Pca2₁ HfO2 with 6.25% La on cation sites, compensated by vacancies on 1.56% of O sites, (001) layer under equibiaxial strain of +1%, one Hf30La2O63 special quasi-random cell, domain-wall-free switching through Pbcm with oxygen displaced across the cation layers / r2SCAN+rVV10 / volume per cation site (at the transition state) 33.46 Å³ / calculated band gap (at the transition state) 3.87 eV
vacancy-compensated Sc-doped HfO2 in the antipolar Pbca structure, 12.5% Sc on cation sites, 3.12% V_O on O sites, in-plane cell vectors of the polar phase's (111) plane scaled by +2% biaxial strain, own orientation of lowest energy, one special quasi-random Hf28Sc4O62 cell / r2SCAN+rVV10 / volume per cation site 33.80 Å³ / mean in-plane stress (positive if tensile) 7.3 GPa
AlN (wurtzite), Mg content 8.33% and Hf content 8.33% of cation sites, film orientation (0001), biaxial strain -3%, one Al40Mg4Hf4N48 SQS, switching path: uniform, via layered hexagonal / r2SCAN+rVV10 / volume per cation site (at the transition state) 19.19 Å³ / c/a ratio (at the transition state) 1.523 / calculated band gap (at the transition state) 2.50 eV
wurtzite GaN with Zn on 16.7% of the cation sites and Zr on 16.7% of the cation sites, (0001) film at -2% biaxial strain, one quasi-random Ga32Zn8Zr8N48 cell, uniform polarization reversal through the layered hexagonal structure / r2SCAN+rVV10 / volume per cation site (at the transition state) 23.36 Å³ / c/a ratio (at the transition state) 1.645 / calculated band gap (at the transition state) 1.84 eV
polar orthorhombic (Pca21) HfO2 with Ti on 6.25% of the cation sites, (001) film at +2% biaxial strain, one quasi-random Hf30Ti2O64 cell, uniform polarization reversal with oxygen crossing the cation planes, through Pbcm / r2SCAN+rVV10 / volume per cation site (at the transition state) 32.66 Å³ / calculated band gap (at the transition state) 3.16 eV
polar orthorhombic (Pca21) HfO2 with Mg on 3.12% of the cation sites and Nb on 6.25% of the cation sites, stress-free, one quasi-random Hf29Nb2MgO64 cell / r2SCAN+rVV10 / volume per cation site 32.91 Å³ / mean polar displacement of the anions from their fluorite sites 0.284 Å
Ga-doped wurtzite ZnO with Ga on 8.33% of cation sites and charge-compensating vacancies on 4.17% of cation sites, 0 GPa, one Zn42Ga4O48 quasirandom supercell, lowest of the unconstrained ferroelectric switching paths found, 48 formula units / r2SCAN+rVV10 / volume per cation site (at the transition state) 23.66 Å³ / c/a ratio (at the transition state) 1.591 / calculated band gap (at the transition state) 1.13 eV
La-doped orthorhombic Pbcn Hf0.75Zr0.25O2 with 6.25% of cation sites doped and charge-compensating O vacancies on 1.56% of O sites, cell and ions relaxed to zero stress, single Hf23Zr7La2O63 SQS cell / r2SCAN+rVV10 / volume per cation site 36.64 Å³